DFT results

compound & symmetry & system & functional & remark & result \\
\hline
intermetallic Au$_4$Al & P2$_1$3 & - & r2SCAN & - & ΔE$_f$ -0.21 eV per atom \\
WPt8 & I4/mmm & - & mBEEF & doubtful: it includes the strain energy of another functional's geometry & ΔE$_f$ -0.20 eV per atom \\
magnesium indium vanadium chloride (MgInVCl$_6$) & P312 & (11$\bar{2}$0)-oriented surface, 9.5 Å film & r2SCAN & - & calculated electronic band gap 0.62 eV \\
HfTiV2O8 & - & (100) film, about 10 Å thick (on the ordered crystal's own axes), with Se for the outermost O & HISS & doubtful: this k-mesh is coarse for a metal & work function 6.48 eV \\